Simulation summary

compound; case; theory; remark; result
H2O* + Cl* → HCl* + OH* step on the (0001) surface of Ru; -; optB88-vdW//rev-vdW-DF2; not checked against measurements; reaction energy for separately adsorbed reactants and products 1.43 eV
Si(100)-(2×1) with the dangling bond of every dimer atom saturated by one H; "F atom (in FN; bonded to N) of reacted NF3 (split into FN (on Si) and 2 × F (on Si)), surface concentration Γ = 0.85 nm⁻²"; HSE06 ΔSCF on r2SCAN+rVV10 geometries; "other products may be lower; less sure, as electrons probably drifted into a level that the hole pulls down"; F 1s BE (vs. E_vac of the adsorbate-free surface, one-point calibration to experiment) 689.83 eV